PET-MAD-S 1.6+D3(BJ) (machine-learned potential) predicts that InGaSe2 [R3m] has a bulk modulus K of 31 GPa.
WC predicts that the neutral In vacancy (VIn) in Al1 In1 S3 [R-3] (30-site supercell) has a theoretical widest gap in the density of states around E$_F$ of 0.917 eV and a theoretical HOMO-LUMO energy gap ΔE$_{HL}$ of 0.000 eV.